Crystal & Symmetry & Case & Method & Remark & Result & experiment \\
\hline
SrZrO3 & C2/m & - & SCAN+rVV10 & - & formation energy per atom -3.6 eV atom⁻¹ & SrZrO3 (Pnma): formation enthalpy = -1767.3 kJ/mol (298 K) \\
Zr2Fe & Cmcm & - & HSE12s & doubtful: it relaxed to a cell whose proportions differ from the given one's by over 8% & net spin moment 0.9 μ_B/atom & - \\
W$_3$Te & Pm-3n & keeping the Nb$_3$Te lattice & r²SCAN+SOC & - & computed E$_g$ 0.0 eV & - \\
Ti3Zn2Ga & P4/mmm & - & SevenNet-0 (machine-learned potential) & - & formation energy per atom -0.4 eV atom⁻¹ & - \\